Calculated properties

Q: What does HSE06 ΔSCF on r2SCAN geometries give for a Ga atom (neighbours O at 1.91, 1.93, 1.96 and 2.17 Å; H at 1.67 Å; nearest metal Ga at 3.10 Å; 1.67 Å from the defect) at an O vacancy holding one H (charge +1; as H on metal; the missing O was bonded to 1 In, 1 Ga and 1 Zn; nearest metals Ga at 2.0 Å, In at 2.3 Å, Zn at 2.5 Å, Ga at 2.8 Å and Ga at 3.2 Å) in amorphous InGaZnO4 (remark: not checked against measurements; a learned potential made the glass; without the cell's charged background, about 0.2 eV higher per unit of positive charge)?
A: The Ga 2p core-level shift (CLS) from the mean Ga binding energy in the pristine film is 0.53 eV.